When a freestanding sheet of HAlS$_2$ is calculated with DFT-PBEsol, the E$_{vac}$ − E$_{VBM}$ is 5.38 eV.

We ran DFT-PBE on cubic perovskite NbBaO$_3$ (space group Pm-3m) and found that its unit cell dimension a is 4.121 Å, its volumetric mass density is 6.602 g/cc, its average nearest-neighbor distance is 2.231 Å and its Nb–neighbour distance averaged over the 6 closest atoms is 2.060 Å. As measured, it has a = 4.085 Å (perovskite, first of two samples, powder diffraction).

We ran DFT-PBEsol on a substitutional mercury impurity at the gallium site (HgGa) in Ga$_2$CuInO$_4$ (space group P-6m2) (on 1 of 8 sublattice sites) (remark: doubtful: the moment doesn't fit the electron count, so bands are partly filled on this k-mesh) and found that its computed highest occupied to lowest unoccupied eigenvalue gap is 0.000 eV.

We ran DFT-PBE on a (110)-oriented Heusler SnAg$_2$Li surface (space group Fm-3m) (6.9-Å-thick slab) and found that its work function φ is 4.19 eV.

We ran DFT-PBE on a (110)-oriented ordered Sn$_{0.5}$Ge$_{0.5}$O$_2$ surface (space group I4$_1$md) (4.7-Å-thick slab) and found that its surface formation energy is 0.79 J m-2.

When a (001)-oriented monoclinic HfO$_2$ surface (7.9-Å-thick slab) is calculated with DFT-PBE, the E$_{vac}$ − E$_{VBM}$ is 7.14 eV.

We ran DFT (LDA) on a neutral phosphorus vacancy defect (VP) in ordered AlAs$_{0.5}$P$_{0.5}$ (space group P-4m2) (64-atom host supercell) (remark: doubtful: the moment doesn't fit the electron count, so bands are partly filled on this k-mesh) and found that its net spin magnetization integrated over the cell is 0.861 μB and its largest local spin magnetic moment μ$_{spin}$ is 0.035 μB.

We ran DFT-r2SCAN on a neutral Ge-on-Si antisite in zinc-blende SiGe (space group F-43m) (32-atom cell) and found that its mean radial displacement of the defect's first coordination shell (positive outward) is 0.040 Å and its maximum host-atom displacement is 0.040 Å.